Calculated properties

Formula, Case, Theory, Remark, Result
"In-Ga-Zn oxide (amorphous, 2:1:1 metal atomic ratio)", "In atom (neighbours O at 2.08, 2.17, 2.23 and 2.24 Å; H at 1.87 Å; nearest metal Zn at 3.32 Å; 1.87 Å from the defect) at an O vacancy holding one H (charge +1; as H on metal; the missing O was bonded to 2 In and 1 Ga; nearest metals In at 2.1 Å, In at 2.4 Å, Zn at 2.6 Å, Ga at 2.7 Å and Zn at 3.1 Å)", LAK on r²SCAN geometries, "such values missed their lab check, which had only other elements; a learned potential made the glass", ¹¹⁵In quadrupolar coupling constant C_Q 359 MHz; electric field gradient asymmetry parameter 0.78
the aqueous cleavage of the Ge-H bond of Ge(SiH3)2F-H (a cluster model of SiGe) by water, "3 further explicit waters, in pure water, associative path", ωB97M-V/SMD//B3LYP-D4, this method missed its lab check; ωB97M-V's barriers for Ge and SiGe are far above those from measured etch rates, gas-phase electronic term ΔE‡_gas of the Gibbs energy of activation at 25 °C 140.6 kJ/mol; implicit-solvent correction to the activation free energy at 25 °C -40.7 kJ/mol; ZPE correction to the activation free energy at 25 °C -9.6 kJ/mol; thermal enthalpy contribution to the Gibbs free energy of activation at 25 °C -1.1 kJ/mol; entropic contribution (−TΔS‡) to the Gibbs free energy of activation at 25 °C 46.3 kJ/mol
Si(100)-(2×1):I with one I on each dimer atom, "etch step (*Si)2(*SiI)SiI + I(g) → (*Si)2SiI2 + *SiI• (I• breaking the Si-Si dimer bond), cell area 1.18 nm²", HSE06-D3(BJ)//r²SCAN+rVV10, not checked against measurements; includes the strain of a crowded layer; without the halogen atom's spin-orbit coupling, E_ads before reaction (negative = bound) -0.58 eV
bixbyite Y2O3, "vanadium substituting for Y, 24d site, 6-fold O coordination, mean distance 2.28 Å", DD-RSH-CAM, -, "minimum V–O interatomic distance in charge state +2 1.71 Å; V off-site displacement, q = +2 0.29 Å; minimum V–O interatomic distance in charge state +1 1.85 Å; V off-site displacement, q = +1 0.06 Å; minimum V–O interatomic distance in charge state 0 2.07 Å; V off-site displacement, q = 0 0.02 Å"